{"compound": "HBr-mediated In–As bond scission in the InAs model cluster InCl2(H2O)-AsH2 in water", "system": "with 3 extra waters treated explicitly, 1 mol L⁻¹ preassembled etchant, metal first coordinates the incoming group", "method": "PBE0-D3(BJ)/SMD//B3LYP-D4", "remark": "this method missed its lab check; the metal has fewer neighbors than in many solids, so may react far more easily than its film; the metal may hold too few waters; ωB97M-V's barriers on metals are below measured ones", "effective activation Gibbs energy at 25 °C (maximum rise above the lowest preceding minimum, reactants included) [kJ mol⁻¹]": 46.2, "log₁₀(k_TST/s⁻¹) per bond (25 °C, [preassociated etchant] = 1 M)": 4.7}
{"compound": "Si(100)-(2×1), with one NH2 and one H on each dimer, and every NH2 on the same side of the row", "system": "etch step (*Si)2(*SiH)Si(NH2) + HF(g) → (*Si)(*SiH)SiF(NH2) + *SiH (HF breaking the Si-Si back bond), 1.18 nm² cell", "method": "transition-state theory on RPBE//r²SCAN+rVV10", "remark": "r2SCAN+rVV10 missed its lab check on barriers", "log₁₀[r(1 Torr, 250 °C)/s⁻¹] for reaction from the gas phase (r per free site)": -9.4, "log₁₀[r(1 Torr, 600 °C)/s⁻¹] for reaction from the gas phase (r per free site)": -4.3, "log10 of the elementary-step rate constant in s⁻¹ from the adsorbed state at T = 25 °C": -16.1, "log10 of the elementary-step rate constant in s⁻¹ from the adsorbed state at T = 250 °C": -3.5, "log10 of the elementary-step rate constant in s⁻¹ from the adsorbed state at T = 600 °C": 3.4}
{"compound": "gas-phase reaction GeCl4(NH3) → GeCl4 + NH3", "method": "PBE0-D3(BJ)", "reactant Ge-N distance to the leaving group [Å]": 2.220, "total Wiberg-Mayer bond index to the leaving ligand": 0.35, "relaxed force constant of the bond that breaks [N/m]": 42, "atoms-in-molecules (AIM) charge on the leaving ligand in the reactant [e]": 0.14, "bond snapping energy (electronic, unrelaxed fragments) [kJ mol⁻¹]": 91}
{"compound": "H at the Σ17 (410)[001] symmetric tilt grain boundary in fcc Cu", "system": "interstitial occupancy, solute areal density of 3.79×10¹⁴ cm⁻²", "method": "LAK + Landauer transport", "remark": "the same calculation in r2SCAN missed its lab check on pure metals' clean boundaries; may not be converged", "RA_doped − RA_clean [fΩ m²]": 0.082, "specific resistance (resistance × area) [fΩ m²]": 0.215, "R̄ [%]": 19.6, "ballistic Landauer conductance per unit area [×10¹⁵ S/m²]": 0.9107}
{"compound": "decomposition of CH2NCH* into CH2NC* and H* over Ni/Si-terminated NiSi(010) (lattice constants ordered b < a < c)", "method": "optB88-vdW//rev-vdW-DF2", "remark": "not checked against measurements", "reaction energy with each species adsorbed separately [eV]": 0.37}
{"compound": "amorphous Ga2O3", "system": "Ga atom (bonded to 4 O; 2.01 Å from the defect) at an O vacancy (charge +2; the missing O was bonded to 3 Ga; nearest metals Ga at 1.9 Å, Ga at 2.0 Å, Ga at 2.1 Å, Ga at 2.7 Å and Ga at 2.9 Å)", "method": "r2SCAN", "remark": "not checked against measurements; a learned potential made the glass; without the cell's charged background, about 0.2 eV higher per unit of positive charge; with the core hole its sign may differ", "initial-state contribution to the Ga 1s binding energy shift from the average over Ga atoms in the defect-free film [eV]": 0.67, "change in the atom's initial-state Ga 1s binding energy on introducing the defect [eV]": 0.39}
{"compound": "a-HfO2 (6.7 OH/nm²)", "system": "reaction O-[C3H7Cl2Si]* + HfCp(NMe2)3 → O-Hf(C5H5)(NMe2)2* + [C3H7Cl2Si]NMe2 (HfCp(NMe2)3 = (cyclopentadienyl)tris(dimethylamido)hafnium) at a full inhibitor layer of trichloro(propyl)silane (bound by Si(nPr)Cl3 + H* → SiC3H7Cl2* + HCl; 2.5 per nm²), 1.19 nm² periodic slab model", "method": "HSE06-D3(BJ)//r²SCAN+rVV10", "remark": "not checked against measurements; from a constrained structure, not a true saddle; one patch of a glass that a learned potential made", "saddle-point energy relative to the isolated reactants [eV]": 2.93, "activation energy Ea referenced to the adsorbed state [eV]": 3.82}
{"compound": "reaction HfCl(NH2)(g) → HfCl(g) + NH2(g)", "method": "B2GP-PLYP-D3(BJ)//ωB97X-D3(BJ)", "remark": "not checked against measurements; the spin-orbit correction may lower a closed shell slightly too much; spin-contaminated", "bond dissociation energy at 0 K [eV]": 4.60}
{"compound": "a Ge dangling bond (backed by three Ge) with P in place of the Ge near the interface of Al2O3 on Ge(001)", "system": "0.5 Å into the Ge from interface 2, the lower (001) face of Ge against Al2O3", "method": "r2SCAN", "remark": "one site in one model; not checked against measurements", "passivation reaction energy (negative if exothermic) exchanging atoms with black P and Ge (Fermi level at mid-gap of Ge) [eV]": -0.58}
{"compound": "amorphous In-Zn oxide (In:Zn = 1:1)", "system": "Zn atom (bonded to 4 O; 2.23 Å from the defect) at an O vacancy (charge +2; the missing O was bonded to 1 In and 3 Zn; nearest metals Zn at 1.9 Å, In at 2.1 Å, Zn at 2.2 Å, Zn at 3.1 Å and Zn at 3.2 Å)", "method": "LAK on r²SCAN geometries", "remark": "such values missed their lab check; a learned potential made the glass", "⁶⁷Zn NMR quadrupolar coupling parameter C_Q [MHz]": 32.0}
{"compound": "hydroxylated monoclinic ZrO2(-111) facet bearing 4.5 bridging OH groups per square nanometer", "system": "reaction aniline → NHPh* + H* (by N-H scission), 1.33 nm² periodic slab model", "method": "r²SCAN+rVV10", "remark": "this method missed its lab check on barriers; includes a rearrangement of the surface", "activation energy Ea referenced to the adsorbed state [eV]": 0.88}
{"compound": "Be-substituted rocksalt MgO (1 Be_Mg per 16-f.u. cell)", "system": "(001)-oriented film under -1% biaxial strain, space group Cm", "method": "LDA", "remark": "not checked against measurements", "strain energy referenced to the fully relaxed, stress-free cell [meV per formula unit]": 3.8, "mean of the two in-plane principal stresses (tension taken as positive) [GPa]": -3.5}
{"compound": "the reaction CH3CH(CH3)CH3* → CH3C(CH3)CH3* + H* on Ru(0001)", "method": "RPBE//rev-vdW-DF2", "remark": "the reactant is unbound in this method, so this means little", "reaction barrier measured from the adsorbed reactant [eV]": 1.26}
{"compound": "gas-phase reaction Hf(CH3)2Cp2 + cyclo[CH2SiH2CH2SiH2] → Hf(CH2SiH2CH2SiH2CH3)(CH3)Cp2", "system": "second reactant: a molecular model of a carbosilane ring of two Si; surface modeled: a low-k organosilicate", "method": "ωB97M-V//ωB97X-D3(BJ)", "remark": "another of the model's groups binds in the highest saddle, which may lie too low", "Eckart tunnelling factor κ at 100 °C for the highest TS": 1, "Eckart tunnelling factor κ at 200 °C for the highest TS": 1, "Eckart tunnelling factor κ at 300 °C for the highest TS": 1, "Eckart tunnelling factor κ at 400 °C for the highest TS": 1}
{"compound": "gas-phase dissociative electron attachment e⁻ + HfCl3(StBu) → HfCl3⁻ + StBu", "method": "B2GP-PLYP-D3(BJ)//ωB97X-D3(BJ)", "remark": "not checked against measurements", "0 K thermochemical threshold energy [eV]": 2.76}
{"compound": "IGZO (InGaZnO4)", "space_group": "P2/m, No. 10", "system": "substitutional tin impurity at the gallium site neighboring a vacancy on the gallium sublattice, Ga and Zn ordered in rows, charge -1, spin 1/2, about C1 symmetry, nucleus: Sn with 5 O at 1.94 to 2.06 Å, part of the defect, 4.01 Å from the atom with the most spin", "method": "PBEsol on HSE06 geometries", "remark": "this charge is never the stable one; the isotropic part lacks core polarization", "isotropic component of the tin-119 hyperfine tensor [MHz]": 8.31, "axial hyperfine parameter b(¹¹⁹Sn) in A∥ = a + 2b [MHz]": 0.41}
{"compound": "gas-phase dissociation AlH2(NHMe)⁺ → AlH(NHMe) + H⁺", "method": "ωB97M-V//ωB97X-D3(BJ)", "remark": "not checked against measurements", "E_diss at 0 K [eV]": 8.53}
{"compound": "isolated system of one neutral sodium atom and one neutral yttrium atom", "system": "lowest electronic state found, head-on collision, vs. center-of-mass energy", "method": "scalar-relativistic LDA", "remark": "not checked against measurements", "classical turning point at 1000 eV [Å]": 0.4794, "classical turning point at 3000 eV [Å]": 0.313}
{"compound": "Si dangling-bond trap with three C back-bonds near the nitridated SiO2/4H-SiC interface on the polar faces", "system": "0.7 Å into the 4H-SiC from interface 1, the Si face, (0001), of 4H-SiC against nitrided SiO2, total charge 0, reaction: Si-H + H2O → Si-OH + H2", "method": "HISS", "remark": "one path at one site in one model; not checked against measurements", "E(initial) w.r.t. isolated passivated site (q = 0) + gas-phase H2O [eV]": 0.44, "TS energy vs. isolated neutral passivated site + H2O(g) [eV]": 1.88, "energy of the reaction end point, taking the isolated charge-neutral passivated site plus H2O(g) as zero [eV]": -0.78}
{"compound": "breakdown of Al(C2H5)Cl already adsorbed on Al/Rh-terminated RhAl(110) into AlCl* and C2H5*", "method": "r²SCAN+rVV10//rev-vdW-DF2", "remark": "this method puts whole depositions too far uphill", "reaction energy with each species adsorbed separately [eV]": 0.07}
{"compound": "amorphous In-Ga-Zn oxide (In:Ga:Zn = 1:3:2)", "system": "O atom (bonded to 1 In and 3 Zn; 3.58 Å from the defect) at an O vacancy holding one H (charge +1; as H on metal; the missing O was bonded to 2 In and 1 Ga; nearest metals Ga at 1.8 Å, In at 2.1 Å, In at 2.2 Å, Ga at 3.1 Å and Ga at 3.2 Å)", "method": "LAK on r²SCAN geometries", "remark": "such values missed their lab check; a learned potential made the glass", "¹⁷O quadrupole coupling constant (C_Q) [MHz]": -3.40}
{"compound": "Ni2Al3", "space_group": "P-3m1, No. 164", "system": "vacancy on the nickel sublattice", "method": "r2SCAN", "remark": "this method missed its lab check on diffusion in compounds", "defect formation energy (effective), E_f^eff, for the on-stoichiometry crystal at 300 °C [eV]": 0.82}
{"compound": "HfO2 in the polar orthorhombic phase (space group Pca2_1, No. 29) with uncompensated V_O on 3.12% of O sites", "system": "Hf32O62 supercell, -2% biaxial strain in the (001) film plane", "method": "r²SCAN+rVV10", "crystallographic density [g/cm^3]": 10.844, "effective infrared-active mode frequency [cm-1]": 333}
{"compound": "fcc-Ir(100) + 1 Cl adatom/cell", "system": "surface cell area 118 Å²", "method": "PBEsol + SOC + Boltzmann transport", "remark": "the same calculation in r2SCAN missed its lab check", "drift-momentum loss fraction 1 − p on electron scattering (specular = 0)": 0.429, "surface-scattering contribution to the resistivity–thickness product per surface, thick-film limit [μΩ cm nm]": 3.29, "effective diffuse-scattering area per defect [Å²]": 18.9, "added resistivity × thickness versus the clean surface, scaled to one defect per nm² [μΩ cm nm]": 1.45}